Simulation summary

crystal & space group & theory & remark & ω$_{LO}$,max [1/cm] \\
\hline
Tl$_{2}$Ti$_{4}$O$_{9}$ & C2/m & r2SCAN & has imaginary modes & 922 \\